First-principles data

Formula; Symmetry; Theory; Result
Cs2LiFe3F12; #166; r2SCAN+U; "hole mass (in the ab plane) 2.9 m_e; hole mass (along c) 2.0 m_e"
ordered Ba0.5Ca0.5Te; #166; r2SCAN+rVV10; "hole mass (in the ab plane) 0.69 m_e; hole mass (along c) 0.45 m_e"
Mg2Ga3CrS8; #166; r2SCAN meta-GGA; "hole mass (in the ab plane) 1.0 m_e; hole mass (along c) 17 m_e"
C18H26N2O20Yb2; #2; r2SCAN+rVV10; "hole mass (at 10° from the normal to the bc plane) 20 m_e; hole mass (at 8° from b) 37 m_e"
NaLiCdBr4; #74; r2SCAN+rVV10; "hole mass (along a) 2.6 m_e; hole mass (along c) 3.0 m_e; hole mass (along b) 7.4 m_e"
RaPb2Se3; #71; r2SCAN+rVV10; "hole mass (along b) 0.37 m_e; hole mass (along c) 0.42 m_e; hole mass (along a) 0.84 m_e"
TlFeCl4; #11; r2SCAN+U+rVV10; "hole mass (at 9° from c) 2.4 m_e; hole mass (at 9° from the normal to the bc plane) 3.7 m_e; hole mass (along b) 5.2 m_e"
SrPb3Se4; #139; r2SCAN+rVV10; "hole mass (in the ab plane) 0.16 m_e; hole mass (along c) 0.19 m_e"